DFT results

According to DD-RSH-CAM, H on P's site in zinc-blende BP (F-43m) has a distance from the H atom to its nearest neighbour, B (charge -1) of 1.19 Å and a displacement of the H atom from the lattice site (charge -1) of 0.84 Å.